First-principles data

PBEsol on rescaled r²SCAN geometries predicts that the B-N interstitial pair in Cu (copper) (Fm-3m, no. 225) (108-site supercell, 3.85 Å apart, sharing 1 host neighbour, B beside 6 Cu, N beside 6 Cu) (remark: not checked against measurements; the lone B has another site of nearly the same energy) has a binding energy Eb (positive values indicate an attractive interaction) of 0.140 eV.
RPBE on rescaled r²SCAN geometries gives a pair of substitutional titanium (replacing aluminum) and interstitial oxygen atoms in Al (aluminum) (Fm-3m, no. 225) (108-site supercell) (remark: not checked against measurements; takes r2SCAN's k-mesh correction, which is too large for this functional; the interaction reaches far, so further shells and periodic images may matter) a binding energy Eb in the most energetically favorable arrangement identified (positive values indicate attraction) of 0.100 eV.